Calculated properties

We ran r²SCAN on Cu2Ta4O11 (space group C2/c) and found that its conduction-band effective mass at 4° from [10−1] is 0.95 m₀, its conduction-band effective mass at 15° from [101] is 2.5 m₀ and its effective electron mass in the b direction is 2.6 m₀.

When RbPb2IO6 (space group No. 14) is calculated with r2SCAN+SOC, the SOC-induced valence-band spin splitting is 0.00 meV, the valence-band spin-splitting coefficient α is 0.00 eV Å, the magnitude of the conduction-band spin splitting is 0.00 meV and the spin-splitting coefficient αCB is 0.00 eV Å.

We ran r2SCAN+rVV10 on TiIrSe4 (space group No. 12) and found that its ⟨ε2^inter⟩ (800–2500 nm) is 14.

When Cs2KAuO2 (space group No. 136) is calculated with r2SCAN+rVV10, the number of 5p electrons per cesium atom in filled states is 5.9, the cesium 5p band centre (filled states only, valence band top at zero) is -8.57 eV, the number of 3p electrons per potassium atom in filled states is 5.9, the potassium 3p band centre (filled states only, valence band top at zero) is -14.68 eV, the number of 5d electrons per gold atom in filled states is 9.4 and the gold 5d band centre (filled states only, valence band top at zero) is -3.48 eV.

We ran r²SCAN on La12ScSn3 (space group P4/mmm) (remark: metallic, and in good metals electrons carry most of the heat) and found that its K/G is 1.70, its speed of sound (longitudinal) is 3.21 km s⁻¹, its transverse sound velocity is 1.84 km s⁻¹, its mean acoustic wave velocity is 2.05 km s⁻¹, its Debye temperature is 191 K and its κL,min is 0.38 W/(m K).

We ran r2SCAN+rVV10 on Rb4NpSe5 (space group No. 79) and found that its total magnetic moment per atom is 0.10 μB/atom.

We ran r2SCAN+rVV10 on FrCuAm2S4 (space group No. 63) and found that its Cu 3d projected DOS at the Fermi level (states/eV per Cu atom) is 0.32, its Am 6d projected DOS at the Fermi level (states/eV per Am atom) is 0.083, its Am 5f projected DOS at the Fermi level (states/eV per Am atom) is 1.61 and its S 3p projected DOS at the Fermi level (states/eV per S atom) is 0.29.

When MoRuP (space group P-62m) is calculated with r²SCAN, the total magnetic moment per atom is 0.09 μB/atom.

We ran r²SCAN on BaCu4Si2 (space group I4/mcm) and found that its ρλ product along the least favorable axis is 17.0 ×10⁻¹⁶ Ω m².

When MgZnSe2 (space group P-4m2) is calculated with r2SCAN+rVV10, the VB1–VB2 splitting is 0.00 eV.

We ran r²SCAN on Fr3MoH8 (space group No. 121) and found that its calculated energy gap is 1.83 eV.

When MgIn2Al (space group I-4m2) is calculated with r²SCAN, the imaginary dielectric function ε2 (interband only) at 0.5 eV is 111, the imaginary dielectric function ε2 (interband only) at 0.75 eV is 77, the imaginary dielectric function ε2 (interband only) at 1 eV is 85, the imaginary dielectric function ε2 (interband only) at 1.25 eV is 60, the imaginary dielectric function ε2 (interband only) at 1.5 eV is 51 and the imaginary dielectric function ε2 (interband only) at 2 eV is 17.

When BiInS2 (space group P2) is calculated with r2SCAN+rVV10, the E_form is -0.53 eV/atom.

We ran r2SCAN+rVV10 shifted to the HSE06 gap on CH3KO4S (space group No. 14) and found that its direct-transition absorption onset at α = 1 × 10⁴ cm⁻¹ is 8.31 eV, its calculated energy difference ΔE (absorption onset minus band gap) is 0.61 eV, its direct-transition absorption onset at α = 10 × 10⁴ cm⁻¹ is 9.36 eV, its optical absorption coefficient for vertical transitions at a wavelength of 589 nm is 0.00 per μm and its ideal PCE at 0.5 μm absorber thickness (direct transitions only) is 0.0 %.

We ran r2SCAN+U+rVV10 on CuUCl6 (space group No. 12) and found that its spontaneous magnetization is 0.058 T.

We ran r2SCAN+SOC on Li2MgPdF6 (space group P1) and found that its SOC-induced valence-band spin splitting is 0.00 meV and its magnitude of the conduction-band spin splitting is 2 meV.

We ran r²SCAN on Ba3InHf2O9 (space group No. 164) and found that its calculated energy gap is 0.00 eV.

We ran r²SCAN on Ba2Pd5Sn4 (space group No. 69) and found that its average Bader volume of Ba is 28.3 Å^3, its average Bader volume of Pd is 23.7 Å^3 and its average Bader volume of Sn is 23.8 Å^3.

When MgNiF5 (space group P21/c) is calculated with r2SCAN+U, the max. atomic-sphere spin moment ms is 0.91 Bohr magnetons, the mean spin splitting ⟨ΔEs⟩ of the filled bands (topmost 1 eV) is 0.012 eV, the splitting between spin-up and spin-down bands averaged over the bottom 1 eV of empty states is 0.006 eV and the energy difference E_non-AM − EAM between the most stable non-altermagnetic and altermagnetic orders is 0.1 meV per magnetic atom.

We ran r²SCAN on TmZrSb (space group No. 139) (remark: metallic, and in good metals electrons carry most of the heat) and found that its K/G is 1.92, its speed of sound (longitudinal) is 4.05 km s⁻¹, its transverse sound velocity is 2.25 km s⁻¹, its mean acoustic wave velocity is 2.50 km s⁻¹, its Debye temperature is 256 K and its κL,min is 0.56 W/(m K).

We ran r2SCAN+rVV10 on C8H24Cl2CuN4O8 (space group P-1) and found that its electric field gradient Vzz at Cu is 5.30 ×10²¹ V/m², its EFG asymmetry parameter η at the Cu site is 0.75, its absolute value of eQV_zz/h at the copper nucleus is 28.2 MHz, its Cu NQR frequency ν_NQR (highest line) is 15.4 MHz, its electric field gradient Vzz at Cl is 0.52 ×10²¹ V/m² and its EFG asymmetry parameter η at the Cl site is 1.

When the 121Sb nuclear gamma resonance (NGR) spectrum of Na3Ba2EuBiSb2 (space group No. 38) is calculated with r2SCAN+rVV10, the antimony isomer shift referenced to InSb is 1.30 mm/s, the Mössbauer quadrupole coupling of antimony is 1.21 mm/s, the electric field gradient Vzz at Sb is -2.75 ×10²¹ V/m² and the EFG asymmetry parameter η at the Sb site is 0.86.

When C16H20CoO10 (space group No. 2) is calculated with r2SCAN+rVV10, the average Bader volume of Co is 9.2 Å^3, the average Bader volume of H is 4.4 Å^3, the average Bader volume of C is 9.1 Å^3 and the average Bader volume of O is 15.1 Å^3.

We ran r²SCAN on ordered Zr0.75Ti0.25Te (space group No. 31) and found that its calculated energy gap is 0.00 eV.